Relaxed structures from a DFT study of the reaction Si-H + CH3OH → Si-OCH3 + H2 of one molecule with one Si-H bond in hydrogenated amorphous silicon, with 10% H (modelled as H12Si108)

They can include metastable forms, forms that only their symmetry keeps from distorting, and reference structures, such as a clean host or a free molecule. Many lattices were held, and may come from another functional. Learned potentials proposed many of the starting structures, and made any amorphous part.

A cell of the film after the reaction, with the volatile product taken out (1 C, 14 H, 1 O and 108 Si atoms), relaxed in r2SCAN+rVV10:
124
Lattice="12.8895 0.1706 -0.2173 0.1676 13.565 -0.2378 -0.2162 -0.2357 13.3633" pbc="T T T"
H 12.103 3.591 -0.227
Si 12.474 2.155 -0.099
Si 4.062 9.057 0.179
Si 4.848 13.326 0.234
Si 11.563 10.75 0.259
Si 6.275 6.256 0.436
Si 8.545 5.394 0.622
H 11.109 7.267 0.668
Si 9.627 7.461 0.72
Si 0.936 11.18 0.748
H 11.339 13.577 1.099
Si 3.287 3.402 1.244
H 1.949 4.044 1.195
H 12.347 5.414 1.282
Si 7.271 10.021 1.253
Si 8.62 13.412 1.273
Si 6.614 12.229 1.381
Si 5.748 8.275 1.572
Si 7.2 1.912 1.78
Si 12.056 1.095 1.905
Si 4.859 5.043 1.851
Si 2.799 10.096 1.888
H 1.142 5.508 2.027
Si 3.238 13.462 1.955
Si 1.007 12.958 2.222
C 0.096 5.512 2.344
Si 8.252 3.88 2.397
Si 9.127 9.139 2.355
H 12.731 6.698 2.456
Si 10.933 10.631 2.581
H 10.806 6.687 3.015
Si 3.462 1.932 3.068
O 12.763 4.721 3.162
Si 9.732 12.683 3.221
Si 3.944 11.724 3.324
Si 3.633 6.274 3.365
Si 2.579 8.305 3.465
Si 6.486 4.835 3.58
Si 6.071 12.659 3.594
Si 5.684 1.509 3.658
Si 10.769 1.144 3.815
Si 4.979 8.273 3.83
Si 9.429 2.977 4.193
Si 12.472 10.469 4.448
Si 10.523 6.849 4.465
Si 8.659 8.264 4.476
Si 0.733 12.371 4.518
Si 6.707 6.964 4.691
Si 8.038 12.11 4.778
Si 0.489 4.716 4.914
Si 2.812 4.815 5.09
Si 2.794 2.409 5.272
Si 5.989 3.284 5.263
Si 1.142 8.504 5.314
Si 2.9 12.111 5.348
Si 10.145 4.787 5.44
Si 12.222 0.782 5.524
Si 12.556 6.926 5.605
Si 7.979 2.283 5.897
Si 8.676 10.149 5.922
Si 0.561 2.637 6.027
H 11.323 4.326 6.24
Si 10.999 10.787 6.257
Si 7.639 0.14 6.707
Si 3.432 0.579 6.73
Si 6.823 6.392 6.948
Si 11.435 13.032 6.949
Si 3.387 10.506 6.978
Si 2.823 8.204 7.096
Si 5.371 4.577 7.217
Si 3.322 5.747 7.177
Si 8.886 5.346 7.263
Si 5.518 0.049 7.738
Si 12.152 7.406 7.905
Si 8.423 3.216 7.953
Si 12.184 9.748 7.976
Si 7.433 10.176 7.975
Si 5.332 11.351 8.11
Si 9.484 13.439 8.114
Si 0.878 2.994 8.347
Si 1.355 10.791 8.262
Si 0.416 12.877 8.616
Si 1.985 0.944 8.693
Si 6.727 8.022 8.655
Si 10.23 6.357 8.833
Si 6.362 3.425 9.023
Si 2.194 4.814 9.108
Si 9.839 1.978 9.273
Si 9.019 11.415 9.333
Si 2.639 8.083 9.5
Si 5.58 1.286 9.736
Si 11.938 3.068 9.655
Si 0.855 6.619 9.746
Si 11.177 10.556 9.949
Si 8.332 7.027 10.008
Si 4.921 7.716 10.154
Si 2.263 10.206 10.293
Si 4.404 11.104 10.275
Si 12.389 12.573 10.499
Si 7.271 4.957 10.559
Si 3.359 1.081 10.653
H 12.623 2.284 10.736
Si 10.965 5.034 10.659
Si 3.417 4.657 11.258
Si 9.052 1.86 11.437
Si 12.357 6.85 11.448
Si 8.157 11.948 11.429
Si 7.042 0.596 11.482
Si 5.388 5.875 11.52
Si 3.475 12.687 11.63
Si 11.108 8.974 11.744
Si 5.165 9.464 11.667
Si 9.031 4.181 11.912
Si 10.881 0.49 12.027
Si 8.909 8.196 11.966
Si 1.376 11.631 11.96
H 2.436 5.392 12.127
Si 7.351 9.903 12.315
Si 3.739 2.624 12.4
H 0.221 6.383 12.921
Si 9.915 12.413 12.956
H 2.912 7.742 13.079
Si 5.679 1.47 13.204
H 0.82 1.591 13.159

A cell of the film after the reaction, with the volatile product taken out (1 C, 14 H, 1 O and 108 Si atoms), relaxed in r2SCAN+rVV10:
124
Lattice="12.8895 0.1706 -0.2173 0.1676 13.565 -0.2378 -0.2162 -0.2357 13.3633" pbc="T T T"
H 12.099 3.594 -0.226
Si 12.476 2.16 -0.099
Si 4.063 9.06 0.175
Si 4.853 13.329 0.232
Si 11.565 10.753 0.257
Si 6.281 6.26 0.432
Si 8.552 5.399 0.62
H 11.113 7.287 0.667
Si 9.629 7.47 0.72
Si 0.938 11.183 0.745
H 11.344 13.579 1.097
Si 3.301 3.403 1.241
H 1.971 4.058 1.19
Si 7.271 10.025 1.252
Si 8.624 13.417 1.272
H 12.152 5.411 1.365
Si 6.618 12.234 1.38
Si 5.748 8.278 1.569
Si 7.202 1.915 1.778
Si 4.87 5.043 1.849
Si 12.059 1.097 1.903
H 1.011 5.372 1.913
Si 2.799 10.097 1.884
Si 3.242 13.464 1.952
C 12.902 5.627 2.13
Si 1.011 12.961 2.219
Si 8.255 3.883 2.393
Si 9.127 9.146 2.354
H 12.766 6.657 2.48
Si 10.935 10.634 2.579
H 10.809 6.713 3.016
Si 3.464 1.934 3.068
O 12.731 4.68 3.188
Si 9.737 12.687 3.221
Si 3.947 11.726 3.322
Si 3.623 6.267 3.351
Si 2.574 8.302 3.456
Si 6.492 4.841 3.58
Si 6.074 12.661 3.593
Si 5.686 1.512 3.656
Si 10.775 1.148 3.814
Si 4.97 8.26 3.823
Si 9.43 2.979 4.189
Si 12.474 10.471 4.446
Si 10.521 6.86 4.467
Si 8.656 8.273 4.476
Si 0.736 12.372 4.516
Si 6.708 6.969 4.691
Si 8.041 12.115 4.777
Si 0.484 4.707 4.923
Si 2.807 4.816 5.083
Si 2.796 2.411 5.273
Si 5.993 3.287 5.26
Si 1.142 8.502 5.31
Si 2.904 12.114 5.346
Si 10.142 4.794 5.43
Si 12.226 0.783 5.524
Si 12.556 6.926 5.606
Si 7.983 2.286 5.895
Si 8.678 10.156 5.922
Si 0.565 2.634 6.038
H 11.326 4.333 6.223
Si 11.002 10.789 6.256
Si 7.642 0.144 6.706
Si 3.437 0.581 6.729
Si 6.825 6.395 6.947
Si 11.438 13.034 6.948
Si 3.389 10.508 6.976
Si 2.825 8.205 7.091
Si 5.373 4.579 7.213
Si 3.323 5.748 7.17
Si 8.89 5.35 7.26
Si 5.521 0.05 7.736
Si 12.156 7.408 7.905
Si 8.427 3.219 7.951
Si 12.187 9.75 7.974
Si 7.436 10.179 7.975
Si 5.335 11.352 8.108
Si 9.488 13.442 8.113
Si 1.357 10.792 8.259
Si 0.885 2.992 8.355
Si 0.42 12.879 8.614
Si 1.991 0.943 8.694
Si 6.73 8.025 8.654
Si 10.234 6.36 8.832
Si 6.365 3.428 9.02
Si 2.199 4.817 9.106
Si 9.843 1.982 9.271
Si 9.022 11.418 9.332
Si 2.642 8.085 9.496
Si 5.585 1.288 9.734
Si 11.942 3.07 9.657
Si 0.859 6.621 9.746
Si 11.18 10.558 9.947
Si 8.335 7.029 10.007
Si 4.924 7.718 10.152
Si 2.266 10.208 10.29
Si 4.406 11.106 10.272
Si 12.393 12.575 10.497
Si 7.274 4.959 10.557
Si 3.365 1.081 10.651
H 12.622 2.286 10.741
Si 10.969 5.037 10.657
Si 3.421 4.66 11.256
Si 9.057 1.864 11.435
Si 12.36 6.853 11.449
Si 8.16 11.951 11.428
Si 7.047 0.599 11.479
Si 5.392 5.877 11.518
Si 3.479 12.688 11.63
Si 11.111 8.977 11.743
Si 5.167 9.466 11.664
Si 9.035 4.185 11.91
Si 10.887 0.492 12.026
Si 8.911 8.201 11.964
Si 1.379 11.633 11.958
H 2.439 5.393 12.124
Si 7.352 9.907 12.313
Si 3.745 2.626 12.395
H 0.22 6.383 12.924
Si 9.919 12.417 12.954
H 2.913 7.745 13.075
Si 5.684 1.473 13.2
H 0.823 1.603 13.16

A cell of the film with the gas or its products, at a minimum along the reaction's path (1 C, 16 H, 1 O and 108 Si atoms), relaxed in r2SCAN+rVV10:
126
Lattice="12.8895 0.1706 -0.2173 0.1676 13.565 -0.2378 -0.2162 -0.2357 13.3633" pbc="T T T"
H 11.449 3.365 -0.207
Si 12.165 2.076 -0.144
Si 3.892 8.956 0.089
Si 11.391 10.661 0.153
Si 4.698 13.236 0.155
Si 6.136 6.166 0.341
Si 8.407 5.313 0.527
H 10.944 7.258 0.541
Si 9.461 7.4 0.605
Si 0.77 11.075 0.653
C 12.769 5.365 0.933
H 11.711 5.106 1.028
H 12.881 6.453 1.042
H 11.161 13.384 1.046
Si 3.218 3.28 1.225
Si 7.095 9.935 1.16
Si 8.46 13.322 1.194
H 1.927 3.977 1.328
Si 6.455 12.143 1.308
Si 5.584 8.178 1.476
Si 7.041 1.82 1.697
Si 11.862 0.929 1.819
Si 4.761 4.943 1.782
Si 2.629 9.99 1.799
Si 3.084 13.359 1.867
H 0.43 4.708 1.959
Si 0.856 12.851 2.131
Si 8.963 9.064 2.245
Si 8.111 3.786 2.295
Si 10.774 10.545 2.482
H 10.865 6.626 2.9
Si 3.335 1.8 3.028
Si 9.571 12.587 3.146
Si 3.446 6.14 3.249
Si 3.782 11.62 3.239
H 12.499 4.592 3.442
Si 2.412 8.188 3.359
Si 6.372 4.755 3.504
Si 5.917 12.546 3.525
Si 5.554 1.395 3.596
Si 10.613 1.04 3.745
Si 4.804 8.119 3.727
Si 9.276 2.882 4.094
Si 10.419 6.768 4.321
Si 8.533 8.169 4.359
Si 12.315 10.376 4.352
Si 0.577 12.279 4.434
Si 6.578 6.882 4.603
Si 7.884 12.005 4.702
Si 0.292 4.607 4.97
Si 2.618 4.711 4.996
Si 2.634 2.311 5.217
Si 5.844 3.201 5.171
Si 0.99 8.405 5.218
Si 9.986 4.717 5.31
Si 2.745 12.024 5.263
Si 12.069 0.69 5.454
Si 12.393 6.852 5.546
Si 7.831 2.199 5.804
Si 8.536 10.044 5.831
Si 0.42 2.524 6.033
H 11.165 4.241 6.102
Si 10.846 10.701 6.163
Si 7.485 0.058 6.614
Si 3.281 0.485 6.664
Si 6.679 6.31 6.858
Si 3.23 10.417 6.888
Si 11.277 12.941 6.869
Si 2.679 8.111 6.991
Si 5.222 4.499 7.123
Si 3.167 5.648 7.081
Si 8.751 5.275 7.158
Si 5.368 -0.039 7.658
Si 11.982 7.335 7.821
Si 8.286 3.142 7.85
Si 12.02 9.67 7.888
Si 7.279 10.087 7.877
Si 5.179 11.259 8.015
Si 9.327 13.376 8.021
Si 1.194 10.701 8.168
Si 0.742 2.881 8.338
Si 0.261 12.787 8.534
Si 1.845 0.835 8.64
Si 6.568 7.939 8.561
Si 10.079 6.272 8.755
Si 6.221 3.346 8.923
Si 2.037 4.736 9.034
Si 9.694 1.915 9.185
Si 8.839 11.359 9.231
Si 2.492 7.999 9.391
Si 5.426 1.212 9.649
Si 11.788 3.002 9.624
Si 0.696 6.557 9.633
Si 10.99 10.511 9.831
Si 8.174 6.948 9.908
Si 4.764 7.619 10.059
Si 2.105 10.117 10.194
Si 4.244 11.014 10.178
Si 12.234 12.486 10.414
Si 7.138 4.871 10.462
Si 3.213 0.987 10.589
Si 10.843 4.995 10.608
H 12.431 2.206 10.719
Si 3.283 4.571 11.17
Si 8.894 1.775 11.342
Si 12.197 6.896 11.317
Si 7.971 11.864 11.334
Si 6.88 0.523 11.395
Si 5.256 5.781 11.426
Si 10.898 8.944 11.603
Si 4.982 9.367 11.573
Si 3.328 12.586 11.554
Si 8.896 4.101 11.823
Si 10.699 0.366 11.937
Si 8.721 8.132 11.859
Si 1.221 11.533 11.872
H 2.351 5.384 12.031
Si 7.157 9.825 12.219
Si 3.562 2.541 12.337
H 0.156 6.8 12.75
Si 9.728 12.306 12.866
H 2.74 7.642 12.992
Si 5.517 1.387 13.121
H 0.511 1.753 13.121
H 1.028 4.753 13.115
O 0.1 4.497 13.243

A cell of the film with the gas or its products, at a minimum along the reaction's path (1 C, 16 H, 1 O and 108 Si atoms), relaxed in r2SCAN+rVV10:
126
Lattice="12.8895 0.1706 -0.2173 0.1676 13.565 -0.2378 -0.2162 -0.2357 13.3633" pbc="T T T"
H 11.839 3.429 -0.236
Si 12.248 2.001 -0.148
Si 3.945 8.888 0.136
Si 11.366 10.566 0.186
Si 4.651 13.144 0.174
Si 6.075 6.073 0.373
Si 8.338 5.197 0.547
H 10.887 7.038 0.622
Si 9.416 7.261 0.652
Si 0.745 11.002 0.677
H 1.656 6.59 0.766
C 0.564 6.55 0.851
H 0.18 7.561 1.05
H 11.137 13.384 1.035
Si 3.044 3.263 1.209
H 1.721 3.956 1.225
Si 7.112 9.848 1.194
Si 8.425 13.23 1.21
Si 6.421 12.046 1.318
Si 5.608 8.099 1.533
Si 6.997 1.726 1.719
H 0.298 5.9 1.691
Si 11.857 0.896 1.84
Si 4.663 4.866 1.796
Si 2.61 9.902 1.814
Si 3.039 13.284 1.891
Si 0.812 12.767 2.163
Si 8.058 3.689 2.327
Si 8.961 8.952 2.285
Si 10.758 10.446 2.515
H 10.824 6.504 2.946
Si 3.252 1.758 3.007
Si 9.537 12.488 3.157
H 12.648 4.595 3.26
Si 3.438 6.086 3.319
Si 3.748 11.542 3.254
Si 2.406 8.128 3.418
Si 6.299 4.648 3.514
Si 5.875 12.472 3.529
Si 5.477 1.325 3.591
Si 10.574 0.948 3.754
Si 4.803 8.078 3.774
Si 9.236 2.786 4.124
Si 10.39 6.658 4.369
Si 8.502 8.059 4.396
Si 12.286 10.28 4.39
Si 0.541 12.184 4.461
Si 6.538 6.774 4.624
Si 7.842 11.91 4.711
Si 0.292 4.532 4.873
Si 2.609 4.622 5.036
Si 2.596 2.216 5.219
Si 5.793 3.096 5.192
Si 0.961 8.318 5.26
Si 2.711 11.919 5.285
Si 9.968 4.602 5.355
Si 12.028 0.598 5.464
Si 12.382 6.736 5.566
Si 7.782 2.091 5.827
Si 8.495 9.947 5.852
Si 0.371 2.452 5.979
H 11.111 4.128 6.198
Si 10.811 10.596 6.197
Si 7.609 13.511 6.399
Si 3.237 0.386 6.672
Si 6.619 6.207 6.878
Si 3.198 10.315 6.918
Si 11.239 12.844 6.885
Si 5.169 4.393 7.144
Si 3.123 5.554 7.123
Si 2.63 8.013 7.052
Si 8.684 5.167 7.164
Si 5.49 13.428 7.439
Si 8.229 3.035 7.876
Si 11.972 7.212 7.87
Si 11.993 9.557 7.921
Si 7.244 9.981 7.906
Si 5.147 11.164 8.043
Si 9.283 13.237 8.044
Si 1.16 10.609 8.192
Si 0.68 2.801 8.296
Si 1.789 0.753 8.637
Si 6.52 7.835 8.587
Si 0.215 12.69 8.556
Si 10.013 6.177 8.743
Si 6.165 3.246 8.944
Si 1.992 4.629 9.052
Si 9.629 1.775 9.196
Si 8.827 11.217 9.272
Si 2.433 7.904 9.454
Si 11.722 2.857 9.573
Si 5.378 1.113 9.671
Si 0.66 6.423 9.729
Si 8.125 6.838 9.938
Si 10.986 10.356 9.901
Si 4.719 7.54 10.095
Si 2.082 10.048 10.222
Si 4.222 10.935 10.209
Si 12.189 12.389 10.442
Si 7.054 4.775 10.488
Si 10.708 4.808 10.531
Si 3.159 0.918 10.595
H 12.398 2.099 10.678
Si 3.207 4.484 11.204
Si 6.828 0.415 11.422
Si 8.842 1.666 11.363
Si 12.095 6.543 11.414
Si 7.959 11.77 11.362
Si 5.18 5.696 11.459
Si 4.989 9.294 11.597
Si 3.287 12.519 11.562
Si 10.901 8.751 11.691
Si 8.809 3.983 11.831
Si 8.7 8.002 11.901
Si 1.19 11.469 11.891
Si 10.682 0.314 11.967
H 2.225 5.233 12.059
Si 7.169 9.724 12.252
Si 3.507 2.459 12.362
H 0.599 8.431 12.394
H 1.258 8.096 12.52
O 12.681 5.93 12.819
Si 9.717 12.233 12.888
H 2.929 7.475 13.036
Si 5.464 1.298 13.149
H 0.596 1.473 13.108

A cell of the film after the reaction, with the volatile product taken out (1 C, 14 H, 1 O and 108 Si atoms), relaxed in r2SCAN+rVV10:
124
Lattice="12.8895 0.1706 -0.2173 0.1676 13.565 -0.2378 -0.2162 -0.2357 13.3633" pbc="T T T"
H 11.837 3.42 -0.231
Si 12.245 1.992 -0.142
Si 3.889 8.896 0.109
Si 11.365 10.56 0.196
Si 4.645 13.133 0.178
Si 6.07 6.055 0.371
Si 8.339 5.194 0.553
H 10.897 7.035 0.641
Si 9.424 7.256 0.657
H 0.54 7.802 0.685
Si 0.74 10.988 0.689
H 1.729 6.472 0.782
C 0.661 6.71 0.761
H 11.134 13.374 1.041
Si 3.034 3.259 1.213
H 1.715 3.962 1.231
Si 7.08 9.826 1.192
Si 8.417 13.219 1.214
Si 6.414 12.033 1.321
Si 5.556 8.079 1.504
Si 6.992 1.718 1.723
H 0.2 6.364 1.695
Si 11.853 0.887 1.846
Si 4.66 4.853 1.8
Si 2.611 9.907 1.83
Si 3.035 13.279 1.897
Si 0.809 12.761 2.167
Si 8.055 3.682 2.33
Si 8.939 8.941 2.286
Si 10.742 10.435 2.519
Si 3.247 1.754 3.011
H 10.821 6.497 2.953
Si 9.53 12.481 3.162
H 12.657 4.604 3.252
Si 3.435 6.077 3.321
Si 3.744 11.542 3.267
Si 2.404 8.123 3.425
Si 6.296 4.64 3.518
Si 5.872 12.468 3.533
Si 5.473 1.321 3.595
Si 10.569 0.939 3.759
Si 4.799 8.065 3.764
Si 9.233 2.779 4.128
Si 10.387 6.651 4.375
Si 8.499 8.051 4.401
Si 12.277 10.271 4.392
Si 0.534 12.175 4.464
Si 6.534 6.768 4.624
Si 7.837 11.904 4.719
Si 0.291 4.526 4.871
Si 2.607 4.614 5.04
Si 2.593 2.208 5.224
Si 5.791 3.089 5.197
Si 0.957 8.31 5.264
Si 2.702 11.914 5.295
Si 9.966 4.593 5.36
Si 12.024 0.589 5.468
Si 12.38 6.727 5.569
Si 7.78 2.084 5.831
Si 8.489 9.94 5.858
Si 0.366 2.445 5.978
H 11.109 4.118 6.202
Si 10.806 10.588 6.203
Si 7.606 13.505 6.407
Si 3.233 0.38 6.679
Si 6.618 6.203 6.881
Si 3.193 10.309 6.925
Si 11.238 12.835 6.892
Si 5.171 4.387 7.15
Si 3.125 5.546 7.124
Si 2.629 8.006 7.053
Si 8.683 5.161 7.17
Si 5.487 13.423 7.446
Si 8.229 3.028 7.88
Si 11.974 7.205 7.874
Si 11.99 9.55 7.924
Si 7.239 9.976 7.913
Si 5.141 11.159 8.048
Si 9.283 13.233 8.051
Si 1.159 10.595 8.209
Si 0.677 2.792 8.295
Si 1.785 0.745 8.642
Si 6.523 7.828 8.594
Si 0.216 12.68 8.563
Si 10.016 6.171 8.748
Si 6.166 3.238 8.951
Si 1.996 4.613 9.05
Si 9.629 1.773 9.203
Si 8.824 11.213 9.279
Si 2.441 7.886 9.456
Si 11.724 2.855 9.581
Si 5.373 1.105 9.679
Si 0.67 6.41 9.723
Si 8.131 6.836 9.945
Si 10.985 10.351 9.903
Si 4.723 7.529 10.103
Si 2.072 10.015 10.239
Si 4.212 10.92 10.212
Si 12.188 12.379 10.448
Si 7.062 4.769 10.491
Si 10.719 4.812 10.542
Si 3.151 0.903 10.604
H 12.401 2.096 10.684
Si 3.21 4.469 11.202
Si 6.826 0.41 11.43
Si 8.842 1.662 11.37
Si 12.119 6.554 11.408
Si 7.957 11.763 11.369
Si 5.183 5.68 11.459
Si 4.99 9.289 11.601
Si 3.278 12.501 11.57
Si 10.932 8.756 11.699
Si 8.815 3.98 11.838
Si 8.724 8 11.904
Si 1.181 11.443 11.903
Si 10.681 0.305 11.973
H 2.231 5.223 12.054
Si 7.172 9.713 12.256
Si 3.5 2.448 12.367
O 12.724 5.971 12.819
Si 9.714 12.226 12.896
H 2.758 7.594 12.957
H 0.594 1.464 13.117
Si 5.457 1.289 13.155

A cell of the film with the gas or its products, at a minimum along the reaction's path (1 C, 16 H, 1 O and 108 Si atoms), relaxed in r2SCAN+rVV10:
126
Lattice="12.8895 0.1706 -0.2173 0.1676 13.565 -0.2378 -0.2162 -0.2357 13.3633" pbc="T T T"
Si 4.094 8.808 -0.009
Si 11.595 10.498 0.056
Si 4.88 13.084 0.05
Si 6.298 6.003 0.243
Si 8.568 5.145 0.415
H 11.088 7.052 0.403
Si 9.614 7.233 0.493
Si 0.97 10.925 0.556
H 11.36 13.322 0.907
O 12.59 5.23 1.002
Si 7.298 9.783 1.049
Si 3.27 3.2 1.089
H 1.942 3.875 1.1
Si 8.653 13.168 1.08
H 1.449 6.077 1.171
H 12.917 7.305 1.155
Si 6.645 11.99 1.194
H 11.71 5.29 1.407
Si 5.788 8.028 1.377
Si 7.228 1.667 1.586
Si 12.083 0.838 1.702
Si 4.887 4.806 1.674
C 0.472 6.163 1.651
Si 2.842 9.854 1.702
Si 3.264 13.23 1.764
Si 1.037 12.706 2.027
Si 9.158 8.903 2.142
Si 8.29 3.63 2.192
Si 10.971 10.385 2.379
H 0.621 6.153 2.74
H 10.974 6.442 2.786
Si 3.48 1.698 2.889
Si 9.77 12.437 3.029
Si 3.977 11.495 3.133
H 12.799 4.36 3.224
Si 3.693 6.043 3.212
Si 2.673 8.091 3.314
Si 6.533 4.588 3.382
Si 6.106 12.42 3.405
Si 5.709 1.27 3.462
Si 10.814 0.896 3.625
Si 5.061 8.029 3.648
Si 9.463 2.726 3.991
Si 10.605 6.603 4.227
Si 8.728 8.009 4.257
Si 12.508 10.215 4.251
Si 0.767 12.12 4.327
Si 6.78 6.712 4.493
Si 8.074 11.859 4.584
Si 0.505 4.42 4.791
Si 2.827 4.561 4.902
Si 2.834 2.154 5.107
Si 6.026 3.04 5.064
Si 1.196 8.257 5.129
Si 10.183 4.548 5.218
Si 2.936 11.862 5.16
Si 12.262 0.535 5.34
Si 12.613 6.668 5.394
Si 8.014 2.033 5.697
Si 8.72 9.893 5.719
Si 0.618 2.367 5.907
H 11.352 4.076 6.026
Si 11.035 10.543 6.058
Si 7.842 13.456 6.275
Si 3.473 0.322 6.555
Si 6.862 6.146 6.748
Si 3.425 10.255 6.788
Si 11.472 12.783 6.758
Si 2.867 7.951 6.91
Si 5.406 4.337 7.017
Si 8.925 5.103 7.047
Si 3.354 5.488 6.989
Si 5.725 13.364 7.32
Si 8.466 2.972 7.747
Si 12.18 7.152 7.681
Si 12.212 9.495 7.774
Si 7.471 9.924 7.774
Si 5.371 11.1 7.918
Si 9.52 13.193 7.918
Si 1.385 10.534 8.064
Si 0.931 2.721 8.21
Si 0.453 12.62 8.427
Si 2.034 0.674 8.53
Si 6.757 7.775 8.453
Si 10.265 6.104 8.625
Si 6.402 3.185 8.818
Si 2.23 4.564 8.927
Si 9.872 1.732 9.078
Si 9.047 11.172 9.136
Si 2.674 7.832 9.307
Si 5.611 1.052 9.549
Si 11.969 2.813 9.482
Si 0.88 6.377 9.512
Si 11.204 10.308 9.746
Si 8.365 6.779 9.796
Si 4.954 7.462 9.958
Si 2.292 9.955 10.097
Si 4.432 10.855 10.079
Si 12.423 12.316 10.307
Si 7.307 4.712 10.36
Si 3.395 0.838 10.488
Si 11.002 4.79 10.458
H 12.627 2.028 10.578
Si 3.44 4.421 11.08
Si 9.087 1.614 11.244
Si 12.387 6.62 11.201
Si 8.176 11.712 11.229
Si 7.067 0.368 11.298
Si 5.422 5.622 11.325
Si 3.514 12.435 11.447
Si 11.132 8.727 11.535
Si 5.186 9.212 11.471
Si 9.07 3.937 11.71
Si 8.923 7.967 11.743
Si 10.914 0.231 11.833
Si 1.413 11.378 11.77
H 2.473 5.183 11.941
Si 7.368 9.67 12.111
Si 3.735 2.395 12.241
H 0.334 6.188 12.608
Si 9.938 12.16 12.756
H 11.837 3.093 12.92
H 2.937 7.495 12.9
Si 5.693 1.238 13.02
H 0.832 1.383 12.971
Si 12.265 1.682 13.066

A cell of the film with the gas or its products, at a minimum along the reaction's path (1 C, 16 H, 1 O and 108 Si atoms), relaxed in r2SCAN+rVV10:
126
Lattice="12.8895 0.1706 -0.2173 0.1676 13.565 -0.2378 -0.2162 -0.2357 13.3633" pbc="T T T"
Si 12.413 1.913 -0.194
C 2.136 5.774 -0.025
H 1.799 6.801 0.093
Si 4.12 8.878 0.06
Si 11.519 10.471 0.126
Si 4.818 13.029 0.132
Si 6.215 5.94 0.348
H 1.402 5.109 0.432
Si 8.494 5.101 0.505
H 3.094 5.684 0.493
H 11.066 6.939 0.561
Si 9.588 7.163 0.594
Si 0.897 10.913 0.632
H 11.319 13.292 0.985
Si 7.264 9.729 1.139
Si 8.587 13.121 1.168
Si 3.273 3.037 1.278
Si 6.585 11.93 1.277
H 1.907 3.593 1.467
Si 5.737 7.987 1.459
Si 7.166 1.614 1.69
Si 12.031 0.808 1.797
Si 4.868 4.694 1.817
Si 2.76 9.795 1.768
Si 3.22 13.126 1.862
Si 0.98 12.673 2.123
Si 9.117 8.844 2.232
Si 8.239 3.578 2.287
Si 10.913 10.341 2.459
H 10.948 6.374 2.876
Si 3.494 1.55 3.039
Si 9.7 12.379 3.113
H 12.841 4.512 3.176
Si 3.916 11.39 3.233
Si 3.619 5.947 3.297
Si 2.538 7.971 3.324
Si 6.502 4.534 3.506
Si 6.053 12.32 3.5
Si 5.708 1.169 3.597
Si 10.738 0.836 3.706
Si 4.94 7.992 3.709
Si 9.411 2.675 4.087
Si 10.533 6.546 4.301
Si 8.65 7.954 4.345
Si 12.444 10.175 4.333
Si 0.7 12.08 4.416
Si 6.671 6.686 4.572
Si 8.017 11.79 4.68
Si 0.445 4.432 4.806
Si 2.76 4.503 5.013
Si 2.753 2.101 5.197
Si 5.971 2.984 5.166
Si 1.118 8.206 5.186
Si 2.865 11.82 5.247
Si 10.123 4.5 5.313
Si 12.186 0.489 5.418
Si 12.525 6.639 5.486
Si 7.959 1.987 5.796
Si 8.662 9.83 5.817
Si 0.516 2.349 5.918
Si 10.973 10.495 6.145
H 11.252 4.048 6.187
Si 7.765 13.41 6.352
Si 3.387 0.285 6.651
Si 6.735 6.119 6.826
Si 11.389 12.744 6.838
Si 3.34 10.214 6.873
Si 2.771 7.91 7.001
Si 5.31 4.287 7.104
Si 8.798 5.078 7.089
Si 3.264 5.449 7.092
Si 5.647 13.337 7.399
Si 8.384 2.95 7.84
Si 12.111 7.106 7.786
Si 12.144 9.453 7.867
Si 7.387 9.88 7.861
Si 5.295 11.071 7.978
Si 9.434 13.154 7.994
Si 0.82 2.704 8.238
Si 1.307 10.51 8.151
Si 6.646 7.737 8.548
Si 0.366 12.596 8.51
Si 1.935 0.662 8.608
Si 10.135 6.085 8.655
Si 6.316 3.148 8.901
Si 2.122 4.528 9.009
Si 9.782 1.689 9.158
Si 8.96 11.142 9.214
Si 2.565 7.813 9.411
Si 11.869 2.78 9.529
Si 5.526 1.021 9.636
Si 0.78 6.335 9.671
Si 11.115 10.293 9.82
Si 8.259 6.739 9.882
Si 4.855 7.461 10.079
Si 4.369 10.863 10.14
Si 2.235 9.959 10.181
Si 7.169 4.687 10.448
Si 12.337 12.306 10.393
Si 10.824 4.733 10.456
Si 3.308 0.842 10.57
H 12.554 2.038 10.639
Si 3.294 4.406 11.203
Si 12.132 6.562 11.249
Si 8.99 1.581 11.323
Si 8.126 11.692 11.318
Si 6.978 0.33 11.39
Si 5.295 5.602 11.438
Si 5.166 9.254 11.533
Si 3.441 12.432 11.516
Si 10.996 8.708 11.589
Si 8.939 3.898 11.776
Si 8.829 7.908 11.844
Si 1.34 11.385 11.846
Si 10.836 0.236 11.923
O 2.053 5.235 11.958
H 1.235 8.303 12.245
Si 7.334 9.648 12.201
Si 3.648 2.367 12.361
H 12.605 6.234 12.604
H 3.085 7.567 12.821
H 0.69 8.268 12.759
Si 9.884 12.147 12.844
Si 5.617 1.199 13.126
H 0.759 1.385 13.053
H 11.799 3.112 13.085
